NaCuMnTe2 (Fdd2) / DFT (r2SCAN) / mean atomic volume: 27.0 Å3/atom
tetragonal TlKTe2 (I4/mcm, No. 140) / hybrid DFT (HSE06) / theoretical band gap E_g: 0.61 eV
RbV3(SO4)2(OH)6 (R-3m) / r²SCAN+U (remark: the magnetic order is undecided) / largest site-resolved magnetic moment: 1.57 μB / magnetization: 0.25 T / energetic preference for ferromagnetism over the lowest-lying alternative ordering: 0.0 meV per magnetic atom
Cs3Cr3Te4 (P63/m) / r²SCAN+rVV10 / mean atomic volume: 36.5 Å3/atom